DFT results

When Si: silicon with 1 B added and 3 Si removed, in charge state −1, structure 183dfd is calculated with PBEsol, the relative energy (starting structure = 0) is -2.19 eV.